{"formula": "AlBLi2Se4", "sg": "No. 5", "xc": "GW (G₀W₀@r2SCAN)", "computed band gap [eV]": 3.92}
{"formula": "potassium thallium iodide KTlI2", "sg": "No. 166", "case": "Cd atom occupying a Tl lattice site, 1 out of 7", "xc": "DFT-HSE06", "lattice constant a [Å]": 5.024, "lattice constant c [Å]": 24.63, "mean distance from the doped site to its 6 nearest neighbours [Å]": 3.433, "change in volume per atom [%]": -1.249}
{"formula": "Ti-Ag-Al compound Ti2AgAl3", "sg": "No. 38", "case": "neutral Ag vacancy defect, simulation box of 36 atoms", "xc": "SCAN+rVV10", "density of states within about 0.4 eV of the Fermi level [states/eV per atom]": 0.545, "spin polarisation near the Fermi level [%]": -3.95, "net spin moment of the cell [μB]": 5.067, "largest spin moment on one atom [μB]": 0.633}
{"formula": "InNb4Se4Te4", "sg": "No. 216", "case": "neutral Nb on the Se site, vs. pure elements, 52 atoms/cell", "xc": "r2SCAN+SOC", "remark": "doubtful: it includes the strain energy of another functional's geometry", "formation energy [eV]": 3.68}
{"formula": "Ni-In compound NiIn2", "sg": "No. 225", "xc": "DFT-HSE06", "bulk modulus [GPa]": 89}
{"formula": "HfPtNi4", "sg": "F-43m", "case": "neutral Ni vacancy, 24-atom cell, from the pure elements", "xc": "DFT-HSE06", "remark": "doubtful: it includes the strain energy of another functional's geometry", "formation energy [eV]": 1.34}
{"formula": "Ba-Mg-La-Co compound BaMg2LaCo", "sg": "No. 123", "case": "neutral La on the Mg site, simulation box of 30 atoms", "xc": "DFT-r2SCAN", "mean outward shift of the defect site's first shell of neighbours [Å]": -0.149, "largest shift of a host atom [Å]": 0.170}
{"formula": "palladium ditelluride", "sg": "No. 164", "case": "Al atom occupying a Pd lattice site, 1 out of 9", "xc": "DFT-r2SCAN", "substitution energy [eV]": 0.12}
{"formula": "HfZr2", "sg": "P6/mmm", "xc": "DFT-PBEsol", "formation energy [eV per atom]": -0.04}
{"formula": "Ba2MgO6Se", "sg": "No. 225", "xc": "PBE0", "computed gap between filled and empty levels [eV]": 3.331}
{"formula": "lithium manganese tin selenide Li2MnSnSe4", "sg": "No. 82", "case": "neutral Sn vacancy defect, simulation box of 32 atoms", "xc": "DFT-r2SCAN", "mean outward shift of the defect site's first shell of neighbours [Å]": -0.413, "largest shift of a host atom [Å]": 0.655}
{"formula": "ordered GaSe0.5S0.5", "sg": "No. 160", "case": "two-dimensional crystal, number of layers: 4", "xc": "r2SCAN+D3(BJ)", "remark": "doubtful", "ionization energy [eV]": 5.23}
{"formula": "rubidium yttrium thallium sulfide RbY2TlS4", "sg": "No. 187", "case": "(11-20) facet, 6.0 Å thin film", "xc": "DFT-PBEsol", "computed band gap [eV]": 1.68}
{"formula": "Cr-Ru compound CrRu", "sg": "No. 221", "xc": "DFT-r2SCAN", "magnetic moment [μB per atom]": 1.08}
{"formula": "Pd5Se", "sg": "C2/m", "case": "(010) surface, 8.7 Å film", "xc": "vdW-DF2", "computed band gap [eV]": 0.00}
{"formula": "Mg-Sc-Pd-Sn compound MgSc2Pd4Sn", "sg": "No. 166", "case": "(11-20) facet, 11.4 Å thin film", "xc": "DFT-PBEsol", "surface energy [J/m²]": 1.32}
{"formula": "MgHf2In3", "sg": "Cmmm", "case": "(100) surface, 8.3 Å film", "xc": "PET-OMAD-S (machine-learned potential)", "surface energy [J/m²]": 1.41}
{"formula": "ZrTiV2Mo4N8", "sg": "C2/m", "xc": "DFT-PBEsol", "density of states within about 0.4 eV of the Fermi level [states/eV per atom]": 0.421, "shear modulus (Hill average) [GPa]": 213.0, "Young's modulus (Hill average) [GPa]": 528.5, "highest zone-centre vibration of the computed cell [cm⁻¹]": 658.4, "energy of mixing from ZrVMo2N4 and TiVMo2N4 in the P2/m structure [meV/atom]": 6.123, "Poisson's ratio (Hill average)": 0.241}
{"formula": "silver gold selenide Ag3AuSe2", "sg": "No. 155", "xc": "PET-OMAD-S (machine-learned potential)", "elastic constant C44 [GPa]": 6.81, "Poisson's ratio (Hill average)": 0.420, "longitudinal speed of sound in a polycrystal [km/s]": 3.036, "transverse speed of sound in a polycrystal [km/s]": 1.127, "elastic Debye temperature [K]": 137.3}
{"formula": "α-arsenic triselenide", "case": "Sb atom occupying a Se lattice site (site 2 of 3), 1 out of 24", "xc": "r2SCAN+D3(BJ)", "lattice constant a [Å]": 4.337, "lattice constant b [Å]": 10.04, "lattice constant c [Å]": 12.86, "mean distance from the doped site to its 2 nearest neighbours [Å]": 2.658, "change in volume per atom [%]": 0.639}
{"formula": "CsVCl6", "sg": "F-43m", "case": "(110) surface, 17.7 Å film", "xc": "DFT-HSE06", "computed band gap [eV]": 2.05}
{"formula": "As2Se5Sn2", "sg": "No. 164", "case": "Br atom occupying a Se lattice site (next to 3 As), 1 out of 20", "xc": "r2SCAN+rVV10", "lattice constant a [Å]": 3.974, "mean distance from the doped site to its 3 nearest neighbours [Å]": 2.972}
{"formula": "Ti2Pt2NiCuZn2", "sg": "P-4m2", "case": "neutral Ni vacancy, 32-atom cell, from the pure elements", "xc": "DFT-PBEsol", "formation energy [eV]": 0.71}
{"formula": "CdCsF6NiRb", "sg": "No. 216", "xc": "mBJ", "remark": "not the ground state", "magnetic moment [μB per atom]": 0.20}
{"formula": "Heusler Cu2InY", "sg": "No. 225", "xc": "r2SCAN-L", "computed band gap [eV]": 0.00}
{"formula": "cesium peroxide(110) surface", "sg": "No. 64", "case": "8.0 Å thin film", "xc": "DFT (LDA)", "electron affinity [eV]": 1.16}
{"formula": "Fe-Ni compound FeNi2", "case": "(001) surface slab, ca. 9 Å thick", "xc": "DFT-PBEsol", "density of states within about 0.2 eV of the Fermi level [states/eV per atom]": 0.937, "spin polarisation near the Fermi level [%]": -61.21, "largest spin moment on one atom [μB]": 3.020}
{"formula": "CdHg4S2Se3(100) surface", "sg": "No. 44", "case": "6.4 Å thin film", "xc": "DFT-r2SCAN", "ionization energy [eV]": 5.62}
{"formula": "Mg-Ga-Sn compound Mg4GaSn", "sg": "No. 123", "xc": "PET-OMat-S (machine-learned potential)", "bulk modulus [GPa]": 40}
{"formula": "indium lead fluoride In2PbF4", "sg": "No. 139", "xc": "r2SCAN+rVV10", "electron effective mass [electron masses]": 0.29}
{"formula": "Fe-Co-Ni compound Fe3Co3Ni", "sg": "No. 160", "case": "(11-20) facet, 6.2 Å thin film", "xc": "DFT-r2SCAN", "density of states within about 0.2 eV of the Fermi level [states/eV per atom]": 0.692, "spin polarisation near the Fermi level [%]": -56.61, "largest spin moment on one atom [μB]": 3.229}
{"formula": "indium bismuth oxide InBiO2", "sg": "No. 166", "case": "(10-10) facet, 8.7 Å thin film", "xc": "HISS", "remark": "doubtful: it includes the strain energy of another functional's geometry", "surface energy [J/m²]": 0.85}